DFT results

SiO2 on the polar planes of SiC (4H polytype), Si atom (bonded to 3 C at 1.84 to 1.85 Å; 2.2 Å from the defect's centre; 1.2 Å into the 4H-SiC from the interface at the Si face (0001) of 4H-SiC) at an O vacancy with added F (charge 0; spin moment 1 μB; 1.0 Å into the amorphous SiO2 from the interface at the Si face (0001) of 4H-SiC) in a stack by PBEsol ΔSCF on HSE06 geometries (remark: atoms' shifts narrowly missed their lab check; one small model of the interface; the mean of any spin-split line; the frozen core made Si's shifts 12% too large in test molecules) => Si 2p CLS vs. the mean BE inside defect-free 4H-SiC -0.05 eV
SiO2 on (001) silicon (model 3), Si atom (bonded to 3 Si at 2.30 to 2.42 Å; 2.5 Å from the defect's centre; 2.3 Å into the Si from the interface) at a Si vacancy with added 2 H (charge -1; spin moment 1 μB; 3.4 Å into the Si from the interface) in a stack by HSE06 ΔSCF (remark: atoms' shifts narrowly missed their lab check; one small model of the interface; the mean of any spin-split line; the frozen core made Si's shifts 12% too large in test molecules) => BE(Si 2p) − mean BE(Si 2p inside defect-free Si) -1.17 eV